Stillinger-Weber (force field) predicts that Cd2TeS in Cm has a mixing energy relative to CdS and CdTe in the P63mc structure of 23.83 meV per atom.